According to SevenNet-l3i5 (machine-learned potential), RuCo₅Cu₂ (#71) has a formation energy from the elements of 0.2 eV atom⁻¹.
At the r²SCAN level, Fe4RuCoAl6 (Cmmm) shows a formation energy from the elements of -0.3 eV atom⁻¹.
According to mBEEF, Ni₅Co₃Cu₃ (#8) (remark: doubtful: it includes the strain energy of another functional's geometry) has a formation energy from the elements of 0.0 eV atom⁻¹.
At the r²SCAN level, TaNb₄Ge₃ (#140) shows a formation energy from the elements of -0.5 eV atom⁻¹.
At the MACE-MPA-0 (machine-learned potential) level, NiTeS₂ (#166) shows a formation energy from the elements of -0.1 eV atom⁻¹.
At the r2SCAN+D3(BJ) level, CaMg₃Zn (#11) (remark: doubtful: it includes the strain energy of another functional's geometry) shows a formation energy from the elements of -0.1 eV atom⁻¹.
According to MS-B86bl, Sc6RuTe2 (P-62m) has a formation energy from the elements of -0.7 eV atom⁻¹.
At the vdW-DF3-opt2 level, Sr₂AuN (#160) (remark: doubtful: it includes the strain energy of another functional's geometry) shows a formation energy from the elements of -0.8 eV atom⁻¹.